Calculated properties

BaAl2C2 (No. 164) was studied in PET-MAD-S 1.6 (machine-learned potential), where its B_0 equals 106 GPa.
Within SevenNet-l3i5 (machine-learned potential), HfZr3CN3 (No. 156) is found to have a B_0 of 244 GPa.